In diffusing along the Ir(111)/TiN(111) CSL interface (Ti termination), near-coincidence 16:13 cell, rotated through 13.9°, TiN layer under 0.8% and 0.8% in-plane strain | PBEsol (remark: the same calculation in r2SCAN missed its lab check; an idealized interface; metastable, as the host can rebuild around the defect) | excess energy of the In_Ir–V_Ir defect complex over the most favorable In state there 1.12 eV